With r²SCAN+rVV10, we obtain for AlSiSe (R-3m) a min. optical phonon freq. at Γ (imag. as negative) of 56.21 1/cm, a lattice thermal conductivity at 300 K, averaged over x, y and z of 25.59 W/mK, a lattice contribution to the thermal conductivity normal to the c axis at 300 K of 37.24 W/mK and a Tr(κL)/3 at 300 K with zero isotopic mass variance of 28.32 W/mK.

Calculations on monoclinic Y₂AgF₈ (C2/m) with HSE06 yield a min. optical phonon freq. at Γ (imag. as negative) of 66.80 1/cm.

Calculations on ZrAuCuAl (F-43m) with HISS yield a min. optical phonon freq. at Γ (imag. as negative) of 107.1 1/cm.

Calculations on orthorhombic zinc germanium nitride (uniaxially strained by +2% along [100], zero transverse strain) with PBEsol yield a min. optical phonon freq. at Γ (imag. as negative) of 126.0 1/cm, an average high-frequency dielectric constant of 6.171 and a long-wavelength refractive index n∞ averaged over polarisation directions of 2.484. When ZnGeN2 (Pna21) is measured, the refractive index is 2.34 (film, at 632.8 nm, in the basal plane, TM guided mode, assumed to be n_y).